Computed values

amorphous (ZrO$_2$)$_{0.693}$(Al$_2$O$_3$)$_{0.235}$(Ta$_2$O$_5$)$_{0.072}$ by r2SCAN+rVV10 (remark: a learned potential made the glass; this method failed its lab check; its conductivities tend to be low) => Allen–Feldman thermal conductivity κ$_{AF}$ at 300 K 0.999 W m-1 K-1, α(300 K) 0.405 mm²/s
amorphous Si$_{85}$N$_{15}$ (at.%, density 2.255 g/cm³) by r2SCAN+rVV10 (remark: a learned potential made the glass; this method failed its lab check; its conductivities tend to be low) => Allen–Feldman thermal conductivity κ$_{AF}$ at 300 K 0.744 W m-1 K-1, α(300 K) 0.448 mm²/s
amorphous (Al$_2$O$_3$)$_{0.36}$(Y$_2$O$_3$)$_{0.24}$(SiO$_2$)$_{0.4}$ by r2SCAN+rVV10 (remark: a learned potential made the glass; this method failed its lab check; its conductivities tend to be low) => Allen–Feldman thermal conductivity κ$_{AF}$ at 300 K 0.906 W m-1 K-1, α(300 K) 0.409 mm²/s
amorphous (TiO$_2$)$_{0.8}$(PbO)$_{0.2}$ by r2SCAN+rVV10 (remark: a learned potential made the glass; this method failed its lab check; its conductivities tend to be low) => Allen–Feldman thermal conductivity κ$_{AF}$ at 300 K 0.911 W m-1 K-1, α(300 K) 0.371 mm²/s
amorphous (Al$_2$O$_3$)$_{0.288}$(MgO)$_{0.329}$(HfO$_2$)$_{0.301}$(Y$_2$O$_3$)$_{0.082}$ by r2SCAN+rVV10 (remark: a learned potential made the glass; this method failed its lab check; its conductivities tend to be low) => Allen–Feldman thermal conductivity κ$_{AF}$ at 300 K 1.01 W m-1 K-1, α(300 K) 0.397 mm²/s
amorphous Zn53Ga39Sn8 oxide by r2SCAN+rVV10 (remark: a learned potential made the glass; this method failed its lab check; its conductivities tend to be low) => Allen–Feldman thermal conductivity κ$_{AF}$ at 300 K 0.811 W m-1 K-1, α(300 K) 0.304 mm²/s
amorphous B$_{26}$C$_{48}$N$_{26}$ (density 2.574 g/cm³) by r2SCAN+rVV10 (remark: a learned potential made the glass; this method failed its lab check; its conductivities tend to be low) => Allen–Feldman thermal conductivity κ$_{AF}$ at 300 K 1.80 W m-1 K-1, α(300 K) 0.876 mm²/s
amorphous Si$_{22}$C$_{57}$H$_{21}$ (at.%, density 2.175 g/cm³) by r2SCAN+rVV10 (remark: a learned potential made the glass; this method failed its lab check; its conductivities tend to be low) => Allen–Feldman thermal conductivity κ$_{AF}$ at 300 K 0.854 W m-1 K-1, α(300 K) 0.464 mm²/s